DFT results

formula, space group, method, remark, formation energy from the elements [eV atom⁻¹]
CoCu4S7Si2, C2, WC, not the ground state; doubtful: it includes the strain energy of another functional's geometry, -0.44
As4Ga4PSb, R3m, r2SCAN meta-GGA, -, -0.25